Q: What does B1WC give for cubic silver tetracyanoborate [P-43m, cubic]?
A: The calculated maximum gap around the Fermi energy is 5.877 eV and the calculated electronic gap between occupied and empty levels is 5.877 eV.